Simulation summary

Compound & Space group & Functional & Result \\
\hline
CrH2 & Pnnm & r²SCAN & calculated density 4.00 g/cm^3; energy relative to competing phases 45 meV atom⁻¹; atomisation energy per atom 2.68 eV per atom; density of states at the Fermi level 0.35 per eV per atom \\
cubic V6ZnP & Pm-3 & GGA-PBE & net magnetization 0.00 μ_B/atom \\